Calculated properties

Cd3Mg2Se5 [R3m]; hybrid DFT (HSE06); length of lattice vector a 4.294 Å; length of lattice vector c 52.51 Å; theoretical density 4.638 g cm⁻³; avg. NN distance r_NN 2.615 Å; minimum distance from Mg to its nearest neighbors 2.576 Å; distance from Mg to its farthest first-shell neighbor 2.605 Å
HgTlAs₃O₆ [R3, No. 146]; DFT (r2SCAN); average volume per atom 19.6 Å³/atom